{"compound": "diamond cubic Si", "space_group": "Fd-3m", "system": "Li on Si's site, charge -1, 2 unpaired electrons, no free-carrier scattering, 1e20 defects/cm³, 300 K, relaxation-time approximation", "method": "HSE06 (partly with r2SCAN force constants) + T-matrix and Boltzmann transport", "remark": "the same calculation in r2SCAN missed its lab check on dopants that give free carriers; leaves out scattering by the defect's spin or reorientation; rough, as its electronic state depends on the k-points; rough, as an atom is too loosely held to be harmonic", "phonon frequency (below which 50% of the heat is carried) [THz]": 4.1, "phonon mean free path (below which 50% of the heat is carried) [nm]": 31}
{"compound": "Na–Re pair (neutral atoms, isolated)", "system": "lab energies for Re on stationary Na, classical scattering off the repulsive wall of the lowest electronic state found", "method": "scalar-relativistic r2SCAN", "remark": "not checked against measurements", "nuclear stopping cross section (at 910 eV) [eV Å²]": 646, "nuclear stopping cross section (at 2730 eV) [eV Å²]": 1140, "nuclear stopping cross section (at 9100 eV) [eV Å²]": 1960, "nuclear stopping cross section (at 27299 eV) [eV Å²]": 2950}